Calculated properties

When GeSi2O6 (C2) (-1% uniaxial strain along [001]) is calculated with PBE, the electron effective mass is 0.63 m_e.
When MgZn2Te3 (Imm2) (+3% biaxial strain in the (001) plane) is calculated with PBE, the electron effective mass is 0.11 m_e.
We ran PBEsol+D3(BJ) on H$_{2}$O$_{5}$SZn (P$\bar{1}$, No. 2) ((100) biaxial strain, ε = -1.2%) (remark: doubtful: the differences between the cells may be largely numerical noise or rounding) and found that its electron effective mass is 0.47 m_e.
When SnSiC2 (P3m1) (on the lattice of PbSiC2) is calculated with PBEsol, the electron effective mass is 0.33 m_e.
When BaO$_{6}$SrTi$_{2}$ (Amm2, No. 38) is calculated with PBE+U, the electron effective mass is 0.72 m_e.
When AlGeO$_{8}$SiTa (I$\bar{4}$m2, No. 119) is calculated with r2SCAN, the electron effective mass is 1.10 m_e.
We ran PBEsol on Ge$_{2}$N$_{4}$Si (Cc, No. 9) ((010) biaxial strain, ε = -4.5%) and found that its electron effective mass is 0.34 m_e.
We ran RPBE on Ruddlesden-Popper O$_{4}$Sr$_{2}$Zr (I4/mmm, No. 139) (remark: doubtful) and found that its electron effective mass is 0.56 m_e.
Measurements on unstrained O3W (P21/c) find an electron mass of 0.9 m_e (298 K, approximate value). We ran LDA on O$_{3}$W (P4/nmm, No. 129) ((001) biaxial strain, ε = +0.75%) (remark: doubtful) and found that its electron effective mass is 0.23 m_e.
When LaScAl2O6 (P4/mmm) is calculated with PBE, the electron effective mass is 0.81 m_e.
When TlNaI2 (P4/mmm) is calculated with WC, the electron effective mass is 0.44 m_e.
We ran r2SCAN on Bi$_{2}$CaMg$_{2}$ (P$\bar{3}$m1, No. 164) (remark: doubtful) and found that its electron effective mass is 0.30 m_e.
We ran PBEsol on high-temperature tetragonal NbO$_{5}$P (under +2.25% shear between [001] and [100]) and found that its electron effective mass is 1.52 m_e.
We ran LAK on O$_{9}$SnSr$_{3}$Ti$_{2}$ (P4/mmm, No. 123) and found that its electron effective mass is 0.72 m_e.
We ran PBE on Ba$_{3}$CdO$_{9}$Ta$_{2}$ (P$\bar{3}$m1, No. 164) and found that its electron effective mass is 0.95 m_e.
We ran PBE+D3 on Al$_{3}$GaIn$_{2}$N$_{6}$ (Cm, No. 8) (under +4.5% shear between [100] and [010]) and found that its electron effective mass is 0.21 m_e.
We ran PBE on a 2D sheet of S$_{3}$Sb$_{2}$ (biaxial in-plane strain ε = +0.8%) and found that its electron effective mass is 0.23 m_e.
When Sn2S3Se (P3m1) (+1% biaxial strain in the (0001) plane) is calculated with optB88-vdW, the electron effective mass is 0.36 m_e.
We ran LDA on a sheet of InS (+1.5% uniaxial strain in its plane, at right angles to a shortest lattice vector, other dimensions held) and found that its electron effective mass is 0.22 m_e.
We ran r2SCAN+rVV10 on paraelectric ISSb (uniaxial strain ε = -1.2% along [010]) and found that its electron effective mass is 0.36 m_e.
When unstrained CSi (α, wurtzite, P63mc) is measured, the electron mass is 0.6 m_e. We ran PBEsol on 19H-CSi (uniaxial strain ε = +3% along [0001]) and found that its electron effective mass is 0.41 m_e.
When TaVMoO8 (Cm) is calculated with r2SCAN, the electron effective mass is 1.23 m_e.
When BeTe (F$\bar{4}$3m, No. 216) is calculated with PBE, the electron effective mass is 0.36 m_e.
We ran PBEsol on As$_{4}$CaCd$_{4}$Sr (C2/m, No. 12) (remark: doubtful: the gap is so narrow that the bands may be inverted) and found that its electron effective mass is 0.03 m_e.